Calculated properties

Formula & Case & Functional & Remark & Nuclear quadrupole coupling constant C_Q of ¹⁷O [MHz] \\
\hline
InGaZnO$_4$ quenched into the amorphous state at 3 K ps⁻¹ & O atom (bonded to 2 In and 1 Zn at 1.94 to 2.11 Å), defect-free, quenched sample 6 & r2SCAN with semicore states & such values missed their lab check; a learned potential made the glass & 5.44 \\